{"formula": "Ba2AlTaO6", "sg": "Fm-3m", "case": "neutral Ba vacancy, 40-atom cell", "xc": "PBEsol", "average nearest-neighbor outward relaxation at the defect site [Å]": 0.033, "displacement d_max of the most displaced host atom [Å]": 0.091}
{"formula": "trigonal InGa4AlN6", "sg": "P3m1", "case": "neutral Ga vacancy (site 4 of 4), supercell of 36 atoms", "xc": "PBEsol", "average nearest-neighbor outward relaxation at the defect site [Å]": 0.211, "displacement d_max of the most displaced host atom [Å]": 0.307}
{"formula": "orthorhombic FePI", "sg": "Pmn2_1", "case": "neutral Fe vacancy, supercell of 24 atoms", "xc": "PBEsol", "average nearest-neighbor outward relaxation at the defect site [Å]": 0.229, "displacement d_max of the most displaced host atom [Å]": 0.277}
{"formula": "hexagonal CuS", "case": "neutral Cu vacancy (3-fold site), supercell of 36 atoms", "xc": "PBE", "average nearest-neighbor outward relaxation at the defect site [Å]": -0.044, "displacement d_max of the most displaced host atom [Å]": 0.065}